DFT results

Q: What does HSE06-D3(BJ)//r2SCAN+rVV10 give for the reaction SiCl2(g) + H* → SiHCl2* (insertion in a surface bond) at a surface Ge atom on Ge(001)-(2×1)-H surface (slab model with a 2.56 nm² lateral cell) (remark: not checked against measurements)?
A: The adsorption energy before reaction (negative if bound) is -0.87 eV and the reaction energy (from the separated reactants to the product) is -2.33 eV.

Q: What does PBE0-D3(BJ) give for gaseous SnCl2(OH2)?
A: The dipole moment is 2.67 D, the HOMO energy is -7.70 eV, the calculated HOMO-LUMO gap is 5.81 eV, the zero-point energy is 71.1 kJ/mol, the standard entropy at 298 K is 361 J/(mol K) and the harmonic wavenumber of the strongest infrared band is 610 cm-1.

Task: estimate the HSE06 + Boltzmann transport with a constant mean free path result for Ni2CaP2 in I4/mmm, No. 139 (relaxed using the r2SCAN functional) (remark: not checked against measurements).
Answer: transverse orbital magnetoresistance Δρ/ρ (averaged over three axes, with field times mean free path at 100 T nm) 0.34 %, transverse orbital magnetoresistance Δρ/ρ (averaged over three axes, with field times mean free path at 1000 T nm) 15 %, longitudinal orbital magnetoresistance Δρ/ρ (averaged over three axes, with field times mean free path at 100 T nm) 0.17 % and longitudinal orbital magnetoresistance Δρ/ρ (averaged over three axes, with field times mean free path at 1000 T nm) 9.5 %

Task: estimate the PBEsol result for N solute atom in the [001]-tilt Σ5 (210) symmetric grain boundary of bcc W (one solute per 0.90 nm² of boundary area) (remark: only its sign in r2SCAN was checked against measurements).
Answer: Rice-Wang change in the work of separation per solute atom (negative if embrittling) (solute at its most stable site on either fracture surface) -1.02 eV

Q: What does ωB97M-V/SMD//B3LYP-D4 give for the second intermediate in the aqueous cleavage of the Si-O bond of Si(NH2)2(OH)-OSiH3 (a cluster model of silicon oxynitride) by HF2⁻ (3 further explicit waters, etchant at 1 mol/L, associative path; at this point: adduct)?
A: The Si-O Wiberg bond order (bond to the leaving group) is 0.56, the intrinsic atomic orbital charge on the central Si is 1.82 e, the intrinsic atomic orbital charge on the leaving O is -1.04 e and the Si-F Wiberg bond order (new bond) is 0.49.

Task: estimate the LAK on r2SCAN geometries result for bulk GaAs (F-43m) in which 1.56% of the arsenic sites are occupied by silicon (impurity density 3.4×10²⁰ cm⁻³) (periodic charge-neutral doping, pristine r2SCAN lattice constants, SOC not included) (remark: the same calculation in HSE06 missed its lab check).
Answer: calculated change in the band gap (undoped host with as many holes in jellium) 0.000 eV, rise of the absorption edge (undoped host with as many holes in jellium) 0.281 eV, optical effective mass (undoped host with as many holes in jellium) 0.411 m_e and unscreened plasma energy (undoped host with as many holes in jellium) 1.07 eV

Task: estimate the PBE0-D3(BJ)/SMD//B3LYP-D4 result for the aqueous oxidation of the Ge-Si bond of GeHF2-SiH3 (a cluster model of SiGe) by H2O2 (3 further explicit waters, etchant at 1 mol/L, multistep oxidation) (remark: this method missed its lab check).
Answer: Gibbs energy of the reactant complex relative to the separated reactants (25 °C) 22.6 kJ/mol, Gibbs energy of the first intermediate relative to the separated reactants (with the bond whole, 25 °C) 45.8 kJ/mol, Gibbs energy of the second intermediate relative to the separated reactants (with the bond broken and nothing in its place, 25 °C) 37.7 kJ/mol, Gibbs energy of the third transition state relative to the separated reactants (Ge-O forms, O-O breaks and H transfer, 25 °C) 80.2 kJ/mol and Gibbs energy of the product complex relative to the separated reactants (25 °C) -415.8 kJ/mol

Task: estimate the rev-vdW-DF2 result for the decomposition of adsorbed Al(Me-amd)Cl2 into adsorbed Al(Me-amd)Cl and one chlorine adatom on the Al/Rh-terminated (110) surface of RhAl (Me-amd: N,N'-dimethylacetamidinate) (remark: this method puts whole depositions too far uphill).
Answer: reaction energy (each species adsorbed separately) -0.12 eV

Task: estimate the PBEsol on rescaled r2SCAN geometries result for a free-standing [111] NW (diameter 0.77 nm) of Au in Fm-3m, No. 225 (19 atoms per unit cell) (remark: not checked against measurements; partly reconstructed from the ideal cut).
Answer: excess energy over the bulk crystal (0 K) 0.732 eV/atom and excess energy per nominal surface area (0 K) 1.32 J/m²

Q: What does PBEsol on r2SCAN+rVV10 geometries give for a shorted capacitor of polar (Pca21) ZrO2 (001) between Ru(0001) electrodes (8 cation planes thick, hcp Ru strained to fit the film, abrupt single-domain model, polarization counted from cubic fluorite) (remark: the same calculation in HSE06 missed its lab check; the electrode is strained by up to 5.5%)?
A: The electron barrier (interface that the polarization points away from) is 1.71 eV, the electron barrier (interface that the polarization points toward) is 1.88 eV, the hole barrier (interface that the polarization points away from) is 2.14 eV and the hole barrier (interface that the polarization points toward) is 1.97 eV.

Task: estimate the RPBE//r2SCAN+rVV10 result for the reaction O(surface) + 2 HCl(g) → 2 Cl(surface) + H2O(g) on initially bare anatase TiO2(101), after replacing 7.8 O per nm² by 2 Cl each (1.16 nm² cell) (remark: not checked against measurements; a rebuilt layer, which a real surface needn't reach).
Answer: mean reaction energy (from zero up to this coverage) -0.12 eV and mean reaction energy (from 5.2 per nm² up to this coverage) -0.61 eV

Q: What does r2SCAN+rVV10//rev-vdW-DF2 give for splitting of Ti(NH2)(HI)I3* into Ti(NH2)I3* + HI* on the mixed nitrogen/titanium-terminated TiN(100) surface (remark: the same calculation in rev-vdW-DF2 missed its lab check; a pose with a barely broken bond is lower; the path may rise further; only an estimate, as no saddle converged)?
A: The activation barrier from the adsorbed reactant is 0.01 eV.

Task: estimate the PBEsol ΔSCF on HSE06 geometries result for an In atom (bonded to 6 O at 2.07 to 2.38 Å; 4.7 Å into the amorphous In3GaZn2O8 from the interface) in a stack of amorphous HfO2 on an amorphous In3GaZn2O8 substrate (remark: atoms' shifts narrowly missed their lab check; one small model of the interface).
Answer: core-level In 3d binding-energy shift (relative to the mean line inside the amorphous In3GaZn2O8) 0.08 eV, initial-state part of the In 3d shift (relative to the mean line inside the amorphous In3GaZn2O8) 0.10 eV and final-state (screening) part of the In 3d shift (relative to the mean line inside the amorphous In3GaZn2O8) -0.02 eV

Q: What does PBE0-D3(BJ)//ωB97X-D3(BJ) give for the gas-phase dissociative electron attachment e⁻ + ZnEt(OiPr) → ZnEt + OiPr⁻ (remark: not checked against measurements)?
A: The thermochemical threshold energy at 0 K is 1.94 eV.

Task: estimate the r2SCAN ΔSCF on r2SCAN+rVV10 geometries result for a C atom (in C2H5Zn; bonded to 3 H and C) of reacted ZnEt2 (split into C2H5Zn (on O) and C2H5 (on In)) on clean amorphous InGaZnO4 (at a coverage of 0.86/nm²) (remark: its lab check passed, but had no case like this; one small patch, and a learned potential made the glass; other products may be lower).
Answer: core-level C 1s binding energy (from the vacuum level of the adsorbate-free surface, calibrated to one measured line) 289.62 eV

Task: estimate the a collision-limit estimate on r2SCAN-D4//PBE0-D3(BJ) result for the gas-phase reaction Cu(hfac)2(py) → Cu(hfac)2 + pyridine (hfac: hexafluoroacetylacetonato, py: pyridine) (remark: not checked against measurements).
Answer: log10 of an upper bound on the high-pressure rate constant in s⁻¹ (200 °C) 9.9, log10 of an upper bound on the high-pressure rate constant in s⁻¹ (300 °C) 11.3 and log10 of an upper bound on the high-pressure rate constant in s⁻¹ (400 °C) 12.3

Task: estimate the transition-state theory on rev-vdW-DF2//r2SCAN+rVV10 result for H2 adsorbed on amorphous Al2O3 substrate (OH density 7.2/nm²) after the tetrakis(dimethylamino)molybdenum precursor chemisorbs on O-H* and loses one ligand as dimethylamine to leave O-Mo(NMe2)3* (at a gas pressure of 10 Pa, in a 1.11 nm² simulation cell) (remark: not checked against measurements; a structure isn't fully relaxed; its electronic state is in doubt; one patch of a glass that a learned potential made; the precursor's own reaction is doubtful; the slab has a lower form).
Answer: log10 of the equilibrium fractional coverage by the intact molecule, ignoring reactions (250 °C) -9.8

Task: estimate the r2SCAN+rVV10 result for polar orthorhombic (Pca21) ZrO2 with Sr on 3.12% of the cation sites and compensating vacancies on 1.56% of the O sites ((001) film at +1% biaxial strain, one quasi-random Zr31SrO63 cell).
Answer: mean Born effective charge of Sr 2.64 e, mean Born effective charge of Zr 5.34 e and mean Born effective charge of O -2.67 e

Task: estimate the transition-state theory on optB88-vdW//r2SCAN+rVV10 result for the reaction C2H5S* + H2 → C2H6S + H* at a full inhibitor layer of diethyl sulfide (bound by Et2S → C2H5S* + C2H5*; 2.6 per nm²) on clean (110) facet of Mo (at a gas pressure of 10 Pa, in a 1.54 nm² simulation cell) (remark: r2SCAN+rVV10 missed its lab check on layers' densities and losses; the reference surface relaxed to a lower form; the saddle may be that of another motion).
Answer: Arrhenius activation energy of the reaction from the adsorbed state (250 °C) 0.66 eV, log10 of the rate constant of the reaction from the adsorbed state in s⁻¹ (250 °C) 4.0 and log10 of the reaction probability per collision (250 °C) -16.0

Task: estimate the r2SCAN result for an O atom (neighbours Ga at 1.82 Å (which has 4 O), Ga at 1.83 Å (4 O), Ga at 2.19 Å (5 O); 2.4 Å from the defect) at interstitial H (charge -1; as H on metal; nearest metals Ga at 1.6 Å, Ga at 2.2 Å, Ga at 3.0 Å, Zn at 3.1 Å and Zn at 3.3 Å) in amorphous Ga-Zn oxide (Ga:Zn = 1:1) (remark: not checked against measurements; a learned potential made the glass; usually not the lowest form at this charge; without the cell's charged background, about 0.2 eV higher per unit of positive charge; with the core hole its sign may differ).
Answer: initial-state O 1s binding-energy shift (relative to its element's mean in the defect-free film) -0.21 eV and initial-state O 1s binding-energy shift (relative to the same atom without the defect) -1.08 eV

Task: estimate the LAK on r2SCAN geometries result for an O atom (bonded to 1 In, 1 Ga and 1 Zn; 2.91 Å from the defect) at an O vacancy holding two H (charge +2; as one H on metal and a hydroxyl; the missing O was bonded to 1 Ga and 3 Zn; nearest metals Zn at 1.8 Å, Zn at 1.9 Å, Zn at 2.1 Å, Ga at 2.4 Å and In at 3.4 Å) in a-InGaZnO (In:Ga:Zn = 1:2:1) (remark: such values missed their lab check; a learned potential made the glass).
Answer: quadrupole coupling C_Q of ¹⁷O 4.47 MHz

Q: What does r2SCAN+rVV10 give for the reaction [C11H19O2]* + MoCl5 → Cl* + [C11H19O2]MoCl4 at a full inhibitor layer of 2,2,6,6-tetramethyl-3,5-heptanedione (enol) (bound by Hthd + NH2* → C11H19O2* + NH3; 1.7 per nm²) on amorphous Si3N4 with 4.3 NH2 and 4.3 NH per nm² (1.16 nm² cell) (remark: not checked against measurements; a structure isn't fully relaxed; from a constrained structure, not a true saddle; its edge-sharing tetrahedra may be unusually reactive; its electronic state is in doubt; one patch of a glass that a learned potential made; the slab has a lower form)?
A: The activation barrier (from the adsorbed state) is 5.21 eV.

Q: What does ωB97X-D3(BJ) give for gaseous SiS2⁻ (doublet, anion of: silicon disulfide)?
A: The Si-S distance (center to ligand) is 1.999 Å and the S-Si-S angle is 134 degrees.

Q: What does r2SCAN give for MnP-type NiSi(010) under a thin melt-quenched Al2O3 layer (layer of 48 atoms per nm², mean of 2 samples, 114 Å² surface cell) (remark: a learned potential made the layer)?
A: The mean Ni-Al bond length between added atoms and the substrate is 2.53 Å, the mean Ni-O bond length between added atoms and the substrate is 2.10 Å, the mean Si-Al bond length between added atoms and the substrate is 2.54 Å and the mean Si-O bond length between added atoms and the substrate is 1.65 Å.

Task: estimate the r2SCAN+rVV10 result for the reaction Ru(tmm)(CO)3 → Ru(tmm)(CO)2* + CO (Ru(tmm)(CO)3 = tricarbonyl(trimethylenemethane)ruthenium) at a full inhibitor layer of butylphosphonic acid (bound by BuPO3H2 + OH* → PC4H10O3* + H2O; 3.3 per nm²) on amorphous HfO2 surface bearing 6.7 OH groups per nm² (1.19 nm² of surface per supercell) (remark: not checked against measurements; one patch of a glass that a learned potential made).
Answer: reaction energy (from the separated reactants to the adsorbed products) 2.64 eV

Q: What does r2SCAN ΔSCF on HSE06 geometries give for a Ga atom (bonded to 3 O at 1.80 to 1.83 Å and 1 F at 1.86 Å; bonded to the added F; 3.6 Å into the amorphous InGaZnO4 from the interface) at an O vacancy with added 2 F (charge 0; 2.9 Å into the amorphous InGaZnO4 from the interface) in a stack of bilayer model 2 of a-SiO2 on top of a-InGaZnO4 (remark: atoms' shifts narrowly missed their lab check; one small model of the interface; includes a wider rearrangement of the stack)?
A: The core-level Ga 2p binding-energy shift (relative to the mean line inside the amorphous InGaZnO4 without the defect) is 0.30 eV.

Task: estimate the PBE0-D3(BJ) result for the gas-phase reaction BEt2 → BEt + Et (remark: not checked against measurements).
Answer: bond dissociation enthalpy at 298 K 325.8 kJ/mol and reaction entropy at 298 K and 1 bar 176 J/(mol K)

Task: estimate the r2SCAN result for a freestanding 0.59 nm thick membrane with (101) surface orientation, made of MoSi2 in I4/mmm, No. 139 (6 atomic layers thick, terminated on each side by Si 0.99 Å above the next Mo plane before relaxation, ordered top-side O adsorption at 7.4×10¹⁴ atoms/cm², [010] transport at 300 K) (remark: not checked against measurements).
Answer: ballistic conductance per width 4.78 G₀/nm, ballistic conductance per cross-sectional area 0.625 ×10¹⁵ S/m², ratio to the bulk's ballistic conductance per area 5.77, ratio to the bulk's conductivity (at the same constant relaxation time) 2.84 and ratio to the clean film's ballistic conductance (along the same crystal direction) 0.960

Task: estimate the rev-vdW-DF2//r2SCAN+rVV10 result for the ligand transfer F* + Al(CH3)3 → CH3* + AlF(CH3)2, which hands CH3 to a top Li atom (originally bonded to 5 F) on (100) LiF (periodic surface cell, 1.18 nm² in area) (remark: not checked against measurements; the ligand ends on another atom).
Answer: reaction energy (from the separated reactants to the separated products) 1.48 eV

Task: estimate the scalar-relativistic r2SCAN result for a pair of neutral Ni and Kr atoms in vacuum (unrestricted formalism, lowest electronic state obtained).
Answer: expectation value of S² (0.6 Å apart) 0.17, expectation value of S² (0.7 Å apart) 2.01, expectation value of S² (0.8 Å apart) 0.00, expectation value of S² (0.9 Å apart) 0.00, expectation value of S² (1 Å apart) 0.00 and expectation value of S² (1.1 Å apart) 0.00

Task: estimate the optB88-vdW//r2SCAN+rVV10 result for MoOCl4 adsorbed on 4H-SiC(0001) surface with one OH group bonded to each topmost Si (0.98 nm² of surface per supercell) (remark: not checked against measurements; an electron probably moves on adsorption; on the hexagonally stacked one of this polytype's two terraces).
Answer: molecular adsorption energy (negative if bound) -0.69 eV

Q: What does ωB97M-V/SMD//B3LYP-D4 give for Si–O bond cleavage in Si(OH)2F-OH by F⁻ in aqueous solution (plus 3 explicit H2O, etchant conc. 1 M, proceeding associatively) (remark: this method missed its lab check)?
A: The Gibbs energy barrier at 25 °C (largest rise from the reactants or any minimum reached first) is 75.4 kJ/mol, the log10 of the Eyring rate per bond in s⁻¹ (25 °C, 1 mol/L of etchant) is -0.4 and the log10 of the second-order Eyring rate constant per bond in L mol⁻¹ s⁻¹ (25 °C, dilute limit) is -0.2.